Within r²SCAN, nickel diphosphide [Pnnm] is found to have a resistivity at 300 K of 17.4 μΩ cm. InZnCuTi [F-43m] was studied in SCAN (remark: doubtful: the average over energy may be far from the value at the Fermi level itself, and can even change the other way), where its density of states within about 0.2 eV of the Fermi level equals 0.520 states/eV per atom. Within evGW@r2SCAN, GaBNAs [P-6m2] (+1% biaxial strain in (0001), no Poisson relaxation) is found to have a theoretical band gap of 0.39 eV. Within r²SCAN, Be$_{2}$SSe [I-42d] (remark: doubtful) is found to have a mean electron mass of 0.35 electron masses. Zr7TiC2N2 [Imm2] was studied in PBEsol+DMFT, where its largest lasting moment of a d shell in the paramagnet equals 0.110 μB, its largest instantaneous moment of a d shell equals 1.551 μB and its mass enhancement of the quasiparticles equals 1.031. SnNi$_{3}$N [Pm-3m] (-3% (111) biaxial strain) was studied in HISS, where its theoretical band gap equals 0.00 eV. KNa2P [Pmmn] was studied in HSE03, where its volume equals 28.2 Å³ per atom. TiSrF$_{5}$ [C2/c] (at 6 GPa) was studied in r2SCANh, where its volume equals 12.5 Å³ per atom. Within PBEsol, ZnHf$_{5}$ [P-62m] is found to have a volume of 20.3 Å³ per atom. Within PBEsol, Sr2Mg3AsP7 [Cm] (remark: doubtful) is found to have a static permittivity of 23.6. Within r²SCAN, Mo$_{2}$NbCN$_{2}$ [Amm2] is found to have an electron-phonon coupling constant λ of 0.325 and an electrons' mean free path at 300 K of 9.420 nm. Within r²SCAN, Ga$_{7}$Sb$_{5}$As$_{2}$ [R3m] is found to have a volume of 27.1 Å³ per atom.